Calculated properties

Crystal; Space group; System; Functional; Remark; Magnetic moment per atom [μB per atom]; lab value
MgZrIrMn; #216; -; r2SCAN+SOC; -; 1.00; -
CrC; Fm-3m; +1.6% biaxial strain in the (110) plane; WC; -; 0.71; -
Mn2C; #58; -; r2SCAN+rVV10; -; 1.74; -
Fe7Pt; #229; cell parameters taken from Fe7Ni; DFT-HSE06; -; 2.58; -
Co4Rh; #87; ε_biax = +2% in the (001) plane, all other strains zero; DFT-r2SCAN; -; 1.74; -
CrNiAuPd; #47; -; PBEsol+SOC; -; 0.79; -
Ti3Cu4; I4/mmm; -; DFT-r2SCAN; -; 0.06; -
TiFe5; Cmmm; -; DFT-r2SCAN; doubtful; 1.75; -
V3PtS3Se5; #156; cell parameters taken from Sn3PtS3Se5; r2SCAN+rVV10; -; 0.30; -
Mn2PtNi9; #164; -; SOGGA11; -; 1.05; -
dicobalt boride; #140; ε_biax = +1.6% in the (001) plane, all other strains zero; optB88-vdW; -; 0.64; unstrained Co2B (Al2Cu type, I4/mcm): saturation moment per atom = 0.507 μB (bulk magnetic measurements)
Ba2Mn4PbGe3; Amm2; -; DFT-PBEsol; -; 0.81; -
ScMnAsO; #129; ε_biax = +1% in the (001) plane, all other strains zero; DFT-PBEsol; -; 0.39; -
Sc4HfTiIn6; #139; ε_biax = +2.25% in the (001) plane, all other strains zero; DFT-HSE06; -; 0.30; -
YbLuCo4; I-4m2; -; optB88-vdW; 4f moments left out; 0.45; -
tetrataenite (NiFe); -; shear strain of +2.4% between the [001] and [100] directions; DFT-PBEsol; -; 1.61; unstrained Fe0.5Ni0.5 (alloy, Fm-3m): saturation moment per atom = 1.56 μB (single crystal, 300 K, disordered, volume magnetization)